Simulation summary

Task: estimate the r2SCAN result for the vacancy-mediated jump of one Rh solute atom into an adjacent vacant Cu site in Cu in Fm-3m, cubic (jump vector (0, 0.5, 0.5) in fractional coordinates, jump length 2.53 Å) (remark: not checked against measurements).
Answer: energy barrier 1.11 eV

Q: What does optB88-vdW//rev-vdW-DF2 give for CH3NH2(a) → CH3(a) + NH2(a), θ-CuAl2(001), Al termination (remark: not checked against measurements)?
A: The reaction energy (each species adsorbed separately) is -1.07 eV.